Calculated properties

| crystal | case | functional | remark | result |
|---|---|---|---|---|
| gaseous RuO2F2 | name: difluorodioxoruthenium | ωB97M-V//ωB97X-D3(BJ) | - | Ru 4d contribution to the orbital from which the electron is removed in vertical ionisation 53 %; F 2p contribution to the orbital from which the electron is removed in vertical ionisation 22 %; O 2p contribution to the orbital from which the electron is removed in vertical ionisation 22 %; r_rms of the orbital vacated on vertical ionisation 1.4 angstrom |
| amorphous SiCN:H dielectric whose H atomic fraction is 21% (represented by Si46N32C26H28) | one NH3 molecule, site of lowest insertion energy in one supercell, nearest atom of the unperturbed glass 2.33 Å from its center, tightest contact N–H 2.18 Å | r²SCAN on r²SCAN+rVV10 geometries | not checked against measurements; the glass is a bond-switching model; for the intact gas, which may also react with the glass | solution energy (relative to the free gas, negative if bound) -0.47 eV |
| the gas-phase reaction AlH2(NH2) → AlH(NH2) + H | - | ωB97M(2)//PBE0-D3(BJ) | not checked against measurements | bond dissociation enthalpy, ΔH_298 361.1 kJ mol⁻¹ |
| pair of bare W(110) and, as its reference, amorphous SiO2 with 4.1 OH/nm² | initial uptake of (cyclopentadienyl)tris(dimethylamido)hafnium after the inhibitor butanal (100 Pa; a layer with a one-molecule gap in each cell wherever it stays), precursor partial pressure 10 Pa | transition-state theory on r²SCAN+rVV10 (no better than guessing on published processes) | this method missed its lab check on sticking probabilities; first steps on ideal surfaces, not a film's selectivity; one patch of a glass that a learned potential made; the slab has a lower form; this approach missed its lab check on selectivity; uptake on W(110) may be too low | log10[uptake rate on W(110) / uptake rate on SiO2] at 150 °C -3.7; log10[uptake rate on W(110) / uptake rate on SiO2] at 250 °C -5.1; log10[uptake rate on W(110) / uptake rate on SiO2] at 350 °C -6.0 |